crystal	space group	system	theory	result
AlGaPd₂Mg₄	P-6m2	In replacing Pd (In_Pd) (next to 3 Al and 8 Mg), sublattice concentration 1/8	r²SCAN	a 4.433 angstrom; lattice parameter c 8.635 angstrom; average distance from the dopant site to its 11 nearest neighbors 2.932 angstrom; ΔV_atom/V_atom 2.153 %
BiSbOS2	Cmme	-	r2SCAN+D3(BJ)	a 5.495 angstrom; b-axis length 5.520 angstrom; lattice parameter c 13.63 angstrom